Simulation summary

* amorphous InGaZnO4 (a-InGaZnO4), In atom (bonded to 5 O and 1 H; to 6 O without the defect; 2.11 Å from the defect) at an O vacancy holding one H (charge +1; as H on metal; the missing O was bonded to 3 In and 1 Ga; nearest metals Ga at 1.9 Å, In at 2.2 Å, In at 2.4 Å, In at 2.6 Å and Ga at 3.6 Å): r²SCAN (remark: such values missed their lab check, which had only other elements; a learned potential made the glass) quadrupole coupling C_Q of ¹¹⁵In 182 MHz, field-gradient asymmetry η 0.29